Simulation summary

AlCa2GaO10Ta2 (C2)
functional: PBEsol
hole mass (harmonic mean over directions): 2.330 m_e
highest zone-centre vibration of the computed cell: 909.6 cm⁻¹